Computed values

Compound, Case, Functional, N–H distance of the newly created bond at the product geometry [Å]
(0001)-oriented β-Si₃N₄ capped with F and NH at respective areal densities of 6.0 and 6.0 per nm², "etch step (*N)SiF3 + HF(g) → *NH + SiF4(g) (HF breaking the last Si-N back bond; once the site has reacted with 2 HF), 1.50 nm² cell", r2SCAN+rVV10, 1.01